DFT results

Within DFT (PBEsol), a substitutional W impurity at the In site in wurtzite InN (P63mc) (in the q = +3 charge state) (remark: from a small supercell, whose images affect the defect strongly; the host's gap nearly or wholly closes in this functional) is found to have a W self-force constant along the softest principal axis of 41.6 eV/Å², an on-site force constant of W along the intermediate principal axis of 42.7 eV/Å² and a maximum principal value of the onsite force-constant tensor Φii of the tungsten atom of 42.7 eV/Å².